Computed values

the reaction CH3OH* → CH3O* + H* on Ir(211) precovered with 1.6 (MeCp) per nm² (1.82 nm² cell) was studied in RPBE//rev-vdW-DF2 (remark: not checked against measurements), where its energy change of the surface reaction, each species adsorbed on its own equals -0.68 eV.

the reaction H2* → 2 H* on Al/Cu-terminated η2-CuAl(001) (axes b < c < a) was studied in RPBE//rev-vdW-DF2 (remark: not checked against measurements), where its energy change of the surface reaction, each species adsorbed on its own equals -0.26 eV.

the reaction H2O2* → 2 OH* on Rh(111) precovered with 6.0 Cl per nm² (1.01 nm² cell) was studied in RPBE//rev-vdW-DF2 (remark: not checked against measurements; an adsorbed state may be short-lived), where its energy change of the surface reaction, each species adsorbed on its own equals -1.92 eV.

the reaction cyclo[CH2CH2CHCHCH2CHCHCH]* + O* → cyclo[CCHCH2CH2CHCHCH2CH]* + OH* on Pt(111) was studied in optB88-vdW//rev-vdW-DF2 (remark: not checked against measurements), where its energy change of the surface reaction, each species adsorbed on its own equals 0.14 eV.

the reaction Zr(N(CH3)2)* → Zr(CH3NCH2)* + H* on Al-terminated D023-ZrAl3(110) was studied in rev-vdW-DF2 (remark: this method puts whole depositions too far uphill), where its energy change of the surface reaction, each species adsorbed on its own equals 0.22 eV.

Within optB88-vdW//rev-vdW-DF2, the reaction Hf(CH3O)(MeCp)2(NH3)* → Hf(CH3O)(MeCp)2* + NH3* on Hf/N-terminated HfN(100) (remark: this method puts whole depositions too far uphill) is found to have an energy change of the surface reaction, each species adsorbed on its own of -0.69 eV.

the reaction Al(CH3CH(CH2)CH3)3* + RuCl4* → Al(CH3CH(CH2)CH3)3Cl* + RuCl3* on Al/Ru-terminated RuAl(110) was studied in optB88-vdW//rev-vdW-DF2 (remark: this method puts whole depositions too far uphill), where its energy change of the surface reaction, each species adsorbed on its own equals 1.09 eV.

N2H4(ads) → 2 NH2(ads) on Mo(110) with 5.3 preadsorbed Cl atoms per nm² (periodic surface cell of 1.12 square nanometres) was studied in RPBE//rev-vdW-DF2 (remark: not checked against measurements), where its energy change of the surface reaction, each species adsorbed on its own equals -2.16 eV.